Simulation summary

ferroelectric LiNbO3, interstitial Al atom (Al_i), with the pure elements as reservoirs
functional: rev-vdW-DF2 with HSE06 band edges
remark: a lower state may be missing; the guest may have taken a host atom's site; not checked against measurements
formation energy ΔE_f with the Fermi level at the center of the bandgap: -5.31 eV
thermodynamically stable charge state at E_F = E_VBM + E_g/2: 3 e

InAl7N8 (space group Cm), interstitial Ti, an ordered alloy, with the pure elements as reservoirs
functional: rev-vdW-DF2 with HSE06 band edges
remark: a lower state may be missing; an unsure finite-size correction; not checked against measurements
formation energy ΔE_f with the Fermi level at the center of the bandgap: 3.91 eV
thermodynamically stable charge state at E_F = E_VBM + E_g/2: 3 e

zinc-blende GaAs (space group F-43m), Ge atom occupying an As lattice site (GeAs), with the pure elements as reservoirs
functional: r²SCAN with HSE06 band edges
remark: not checked against measurements
formation energy ΔE_f with the Fermi level at the center of the bandgap: 1.05 eV
thermodynamically stable charge state at E_F = E_VBM + E_g/2: -1 e

GeSi3 (space group P-4m2), interstitial P, an ordered alloy, with the pure elements as reservoirs
functional: rev-vdW-DF2 with HSE06 band edges
remark: a lower state may be missing; not checked against measurements
formation energy ΔE_f with the Fermi level at the center of the bandgap: 3.00 eV
thermodynamically stable charge state at E_F = E_VBM + E_g/2: 1 e